According to r²SCAN+rVV10 shifted to the HSE06 gap, AuSeO3Cl (No. 2) has a refractive index at 589 nm (at 28° from a) of 1.95, a refractive index at 589 nm (at 20° from c) of 2.34 and a refractive index at 589 nm (at 18° from b) of 2.39.

According to r²SCAN+rVV10 shifted to the HSE06 gap, C13H8Cl4N2 (No. 2) has a refractive index at 589 nm (at 27° from b) of 1.68, a refractive index at 589 nm (at 46° from a) of 1.87 and a refractive index at 589 nm (at 46° from c) of 2.15.

According to r²SCAN+rVV10 shifted to the HSE06 gap, SnPaNa2Te4 (No. 10) has a refractive index at 589 nm (along b) of 2.38, a refractive index at 589 nm (perpendicular to the bc plane) of 2.81 and a refractive index at 589 nm (along c) of 3.43.

According to r²SCAN+rVV10 shifted to the HSE06 gap, BiCa2K2Sb (No. 99) has a refractive index at 589 nm (across c) of 3.20 and a refractive index at 589 nm (along c) of 3.30.

At the r²SCAN shifted to the HSE06 gap level, Re2NaCsO8 (No. 164) shows a refractive index at 589 nm (across c) of 1.74 and a refractive index at 589 nm (along c) of 1.73.

At the r²SCAN+U shifted to the HSE06 gap level, MnCoO4 (No. 15) shows a refractive index at 589 nm (at 65° from c) of 2.82, a refractive index at 589 nm (along b) of 2.91 and a refractive index at 589 nm (at 21° from a) of 2.96.

According to r²SCAN+U shifted to the HSE06 gap, CeCrAs2O8 (No. 147) has a refractive index at 589 nm (across c) of 1.84 and a refractive index at 589 nm (along c) of 1.85.

According to r²SCAN shifted to the HSE06 gap, ScMnSe3 (No. 12) has a refractive index at 589 nm (along b) of 2.80, a refractive index at 589 nm (at 44° from c) of 3.12 and a refractive index at 589 nm (at 21° from a) of 3.12.

At the r²SCAN shifted to the HSE06 gap level, GaNaAs (No. 12) shows a refractive index at 589 nm (at 16° from c) of 3.47, a refractive index at 589 nm (along b) of 3.61 and a refractive index at 589 nm (at 26° from a) of 3.76.

At the r²SCAN shifted to the HSE06 gap level, Ti3HfO8 (No. 2) shows a refractive index at 589 nm (along b) of 2.35, a refractive index at 589 nm (at 15° from a) of 2.46 and a refractive index at 589 nm (at 12° from c) of 2.49.

According to r²SCAN+rVV10 shifted to the HSE06 gap, Ca2Br3Cl (No. 12) has a refractive index at 589 nm (at 13° from c) of 1.75, a refractive index at 589 nm (along b) of 1.78 and a refractive index at 589 nm (at 47° from a) of 1.78.

At the r²SCAN shifted to the HSE06 gap level, RbSn (I41/acd) shows a refractive index at 589 nm (across c) of 4.25 and a refractive index at 589 nm (along c) of 4.30.